1. PtNi3Cu2Al4 intermetallic (P3m1, no. 156), gallium dopant on an aluminum site (GaAl) (next to 3 Al, 2 Ni and 3 Pt), 1 in 16: HSE (remark: doubtful: it includes the strain energy of another functional's geometry) substitution energy E_sub 0.41 eV
2. La3SnO3 (lanthanum tin oxide) (P-1, no. 2), sulfur dopant on an oxygen site (SO) (site 3 of 3), 1 in 12: SevenNet-l3i5 (machine-learned potential) substitution energy E_sub 2.68 eV